Crystal, Functional, Nearest Mo neighbor distance in the transition-state geometry of the most favorable hop [Å], "Saddle-point height over the outermost atom of the clean surface, lowest-energy hopping path [Å]", QTAIM (Bader) charge at the saddle point of the lowest-barrier hop [e], Absolute Hirshfeld spin moment of the adatom at the saddle point of the easiest hop [μB]
a single Ru adatom on Mo(110) under 3% of biaxial tension, r²SCAN+rVV10, 2.32, 1.76, -0.58, 0.34